Simulation summary

V2GaC (P6_3/mmc, No. 194) was studied in DFT-r2SCAN, where its mean atomic volume equals 12 Å³/atom.